Computed values

According to r2SCAN, an In atom (bonded to 5 O; 3.56 Å from the defect) at an O vacancy holding one H (charge -1; as H on metal; the missing O was bonded to 2 In and 1 Zn; nearest metals In at 1.6 Å, In at 1.8 Å, Zn at 2.2 Å, Zn at 2.6 Å and In at 3.4 Å) in amorphous InGaZnO4 of low density (5.24 g/cm³) (remark: not checked against measurements; a learned potential made the glass; metals trap two of the electrons, and in HSE06 such forms are almost never as stable as charge +1; without the cell's charged background, about 0.2 eV higher per unit of positive charge; with the core hole its sign may differ) has an initial-state In 1s core-level shift (CLS) from the mean In binding energy in the defect-free film of 0.19 eV and an initial-state In 1s core-level binding energy shift relative to the same atom in the defect-free structure of -0.07 eV.